Simulation summary

DFT-r2SCAN gives cubic SrTiO3 (Pm-3m) with Ce at 3.7% of the Ti positions and a dopant density of 6.2 × 10²⁰ /cm³ (periodic dopants in the neutral charge state, lattice vectors of the r2SCAN-relaxed undoped host, spin-orbit effects omitted) (remark: not checked against measurements; forms that distort the whole host were lower) a dopant-induced energy shift of the lowest-lying state split from the valence-band edge of -0.082 eV, a lowest-sublevel spectral weight of the split valence band edge E_v of 7 %, a doping-induced shift of the second-lowest VBM-derived level of -0.021 eV and a second-lowest-sublevel spectral weight of the split valence band edge E_v of 92 %.
TASK on r2SCAN geometries predicts that Bi-doped AlN (P63mc, 2.78% of N sites substituted, 1.3×10²¹ cm⁻³) (periodic dopants in the neutral charge state, lattice vectors of the r2SCAN-relaxed undoped host, spin-orbit effects omitted) (remark: not checked against measurements) has a dopant-induced energy shift of the lowest-lying state split from the valence-band edge of -0.168 eV, a lowest-sublevel spectral weight of the split valence band edge E_v of 85 %, a doping-induced shift of the second-lowest VBM-derived level of 1.650 eV and a second-lowest-sublevel spectral weight of the split valence band edge E_v of 8 %.
LAK on r2SCAN+rVV10 geometries gives 2H-MoSe2 (P63/mmc) substitutionally doped with tin to 6.7×10²⁰ cm⁻³ (4.17% of the molybdenum sites) (layered bulk crystal, periodic neutral dopants, pristine r2SCAN+rVV10 cell, no SOC) (remark: not checked against measurements; the valence band edge is ill-defined) a doping-induced shift of the lowest level of the split valence band edge (minority spin) of -0.227 eV, a spectral weight of the lowest-energy component of the split valence band maximum in the minority-spin channel of 43 %, a ΔE_VBM (doped − undoped, 2nd-lowest sublevel, minority spin) of 0.040 eV and a VBM spectral weight in the second lowest of its split levels (minority spin) of 45 %.
HSE06 on r2SCAN geometries predicts that Sn-doped GaAs (F-43m, 6.9×10²⁰ cm⁻³, 3.12% of As sites substituted) (periodic dopants in the neutral charge state, lattice vectors of the r2SCAN-relaxed undoped host, spin-orbit effects omitted) (remark: not checked against measurements) has a dopant-induced energy shift of the lowest-lying state split from the valence-band edge of -0.569 eV, a lowest-sublevel spectral weight of the split valence band edge E_v of 18 %, a doping-induced shift of the second-lowest VBM-derived level of 0.248 eV and a second-lowest-sublevel spectral weight of the split valence band edge E_v of 81 %.
TASK on r2SCAN geometries predicts that cubic SrTiO3 (Pm-3m) with La at 3.7% of the Sr positions and a dopant density of 6.2 × 10²⁰ /cm³ (periodic dopants in the neutral charge state, lattice vectors of the r2SCAN-relaxed undoped host, spin-orbit effects omitted) (remark: not checked against measurements; forms that distort the whole host were lower) has a dopant-induced energy shift of the lowest-lying state split from the valence-band edge of -0.091 eV, a lowest-sublevel spectral weight of the split valence band edge E_v of 11 %, a doping-induced shift of the second-lowest VBM-derived level of -0.030 eV and a second-lowest-sublevel spectral weight of the split valence band edge E_v of 88 %.
HSE06 on r2SCAN geometries predicts that Pmc21 MgZnO2 doped with 1.3×10^21 cm^-3 Ta on Mg sites (6.25% substitution) (ordered alloy, periodic array of neutral dopants, at the undoped r2SCAN lattice, site symmetry 1, no spin-orbit coupling) (remark: not checked against measurements; another form is close in energy, and other methods may prefer it) has a dopant-induced energy shift of the lowest-lying state split from the valence-band edge of -0.235 eV, a lowest-sublevel spectral weight of the split valence band edge E_v of 18 %, a doping-induced shift of the second-lowest VBM-derived level of 0.003 eV and a second-lowest-sublevel spectral weight of the split valence band edge E_v of 57 %.
LAK on r2SCAN geometries gives Zn2SnO4 (P4122) with F on 6.25% of the O sites (3.1×10²¹ cm⁻³) (periodic array of neutral dopants, site beside 3 Zn and 1 Sn, at the undoped r2SCAN lattice, site symmetry 1, no spin-orbit coupling) (remark: not checked against measurements; another form is close in energy, and other methods may prefer it) a dopant-induced energy shift of the lowest-lying state split from the valence-band edge of -0.051 eV, a lowest-sublevel spectral weight of the split valence band edge E_v of 43 %, a doping-induced shift of the second-lowest VBM-derived level of 0.054 eV and a second-lowest-sublevel spectral weight of the split valence band edge E_v of 32 %.
DFT-r2SCAN predicts that AlN (P63mc) with Te on 2.78% of the N sites (1.3×10²¹ cm⁻³) (periodic array of neutral dopants, at the undoped r2SCAN lattice, site symmetry m, no spin-orbit coupling) (remark: not checked against measurements; the valence band edge is ill-defined) has a doping-induced shift of the lowest level of the split valence band edge (minority spin) of -0.251 eV, a spectral weight of the lowest-energy component of the split valence band maximum in the minority-spin channel of 61 %, a ΔE_VBM (doped − undoped, 2nd-lowest sublevel, minority spin) of 0.490 eV and a VBM spectral weight in the second lowest of its split levels (minority spin) of 33 %.